DFT results

La5P4S [I4/mmm, tetragonal] | r2SCAN+rVV10 | zz component of the S electric-field-gradient tensor in its principal axis system -0.78 ×10²¹ V/m² | asymmetry parameter η of the S EFG tensor 0.00 | magnitude of C_Q(S) 1.32 MHz | position of the highest-frequency peak in the sulfur NQR spectrum 0.658 MHz